DFT results

Calculations on Hf6VCrMn8 (space group I4/mmm) (on the lattice of Ti6VCrMn8) with r²SCAN (remark: doubtful) yield a C13 of 177.6 GPa, a C33 of 480.6 GPa, a C44 of 83.27 GPa, a largest on-site spin moment of 1.701 Bohr magnetons, a Poisson's ratio (Voigt–Reuss–Hill average) of 0.326 and an aggregate compressional wave velocity VP of 5.602 km s⁻¹.
With LDA, we obtain for Hf2SnV2Se10 (space group P-3m1) a C13 of 16.10 GPa, a C33 of 56.20 GPa, a C44 of 15.17 GPa, a largest on-site spin moment of 1.114 Bohr magnetons, a MAE (positive for easy axis) of -0.016 meV per atom and a magnetocrystalline anisotropy constant K (K > 0 for an easy axis) of -0.117 MJ/m³.
With PBEsol+D3, we obtain for Au2CuBi (space group Fm-3m) an electronic density of states near the Fermi level (within about 0.2 eV) of 0.497 states/eV per atom and a mean carrier speed at the Fermi energy of 8.269 10⁵ m/s.
With HSE06, we obtain for ordered Cd0.375Zn0.625S0.75Te0.25 (space group P3m1, no. 156) a calculated band gap Eg of 1.18 eV.
With PBEsol, we obtain for LiNi3 (space group I4/mmm, no. 139) a ΔHf of 0.05 eV per atom.
Calculations on Cd3GeS3Te (space group Amm2, no. 38) (under biaxial strain of -1.5% in the (001) plane) with HSE06 yield a unit-cell parameter a of 4.102 Å, a b-axis length of 9.272 Å, a lattice parameter c of 11.09 Å, a crystal density of 4.990 g/cc, an average nearest-neighbor distance of 2.579 Å and a shortest Te–X distance (X in the first shell) of 2.781 Å.
With HSE06, we obtain for TiBaO3 (space group Amm2, no. 38) ([010], [100] shear strain component = +3%) a calculated Eg (direct) of 4.312 eV, an energy relative to the unstrained structure of 4.567 meV per atom and a shear stress τ of 3.767 GPa. As measured, unstrained TiBaO3 (P4mm) has a smallest direct gap of 3.05 eV (298 K, optical absorption).
Calculations on HfSrBaS4 (space group Cmcm, no. 63) with AK13 (remark: doubtful) yield a hole effective mass (harmonic mean over directions) of 1.173 mₑ.